Calculated properties

According to RPBE, rhombohedral Cd2SSe [R-3m, #166] (remark: doubtful) has an electronic density of states near the Fermi level (within about 0.2 eV) of 0.069 states/eV per atom. According to GFN1-xTB (tight binding), trigonal SnSiGe2 [P3m1, #156] (at a pressure of 6 GPa) has a V/N of 23.5 Å^3/atom. According to PBEsol, cubic Ho3ScN4 [Pm-3m, #221] (remark: not the ground state) has a magnetic moment per atom of 1.50 μB per atom. At the LDA level, cubic BaSrHfTiO6 [F-43m, #216] (remark: doubtful) shows a m_h* (harmonic average over directions) of 1.129 m_e. According to r2SCAN, beta-Fe2PO5 (uniaxial [001] strain of +0.8%) has a magnetic moment per atom of 0.00 μB per atom. At the PBE level, rhombohedral SrAg4PSb [R3m, #160] (-3% biaxial strain parallel to (0001), zero out-of-plane strain) shows an electronic density of states near the Fermi level (within about 0.2 eV) of 0.180 states/eV per atom. At the PET-MAD-S 1.6 (machine-learned potential) level, GaZn [P4/mmm] (on the lattice of AgZn) shows a lowest zone-centre optic mode frequency (negative when imaginary) of 140.7 cm-1. At the PBEsol level, rhombohedral Hf5CN4 [R-3m, #166] (remark: doubtful: it includes the strain energy of another functional's geometry) shows an E_form of -1.78 eV/atom.